Computed values

compound; symmetry; case; method; remark; result
clean α-Al2O3(0001) slab; -; C atom (bonded to H and 2 C) of intact adsorbed hexafluoroacetylacetone (enol), coverage 0.73 per nm²; PBEsol ΔSCF on r2SCAN+rVV10 geometries; "its lab check passed, but had no case like this; at best metastable, as a reacted form is lower; a bond of the surface opens"; C 1s XPS peak position on a binding-energy scale zeroed at the adsorbate-free surface's vacuum level and calibrated with one measured line 290.13 eV
reaction Me-amd* → CH3NC(CH2)NCH3* + H* on Si-terminated NiSi2(111); -; Me-amd: N,N'-dimethylacetamidinate; rev-vdW-DF2; this method missed its lab check; reaction barrier measured from the adsorbed reactant 1.00 eV
hcp-Os symmetric tilt GB, GB plane (11-25), tilt axis [1-100]; -; -; GGA-PBEsol; the same calculation in r2SCAN missed its lab check; GB energy 2.788 J/m^2
ZnInGaO4; R3m, no. 160; Be_In defect, ordered model, charge -1, Be relaxed off the site, no free-carrier scattering, 1e20 defects/cm³; HSE06 (partly with r2SCAN force constants) + T-matrix and Boltzmann transport; "the same calculation in r2SCAN missed its lab check on dopants that give free carriers; the defect's scattering is probably a little low; the real, disordered material conducts heat much less well"; "mean phonon relaxation rate due to defect scattering at 0.5 THz 0.029 ns⁻¹; mean phonon relaxation rate due to defect scattering at 1 THz 0.43 ns⁻¹; mean phonon relaxation rate due to defect scattering at 1.5 THz 2.1 ns⁻¹; mean phonon relaxation rate due to defect scattering at 2 THz 6.3 ns⁻¹; mean phonon relaxation rate due to defect scattering at 3 THz 45 ns⁻¹; mean phonon relaxation rate due to defect scattering at 4 THz 94 ns⁻¹"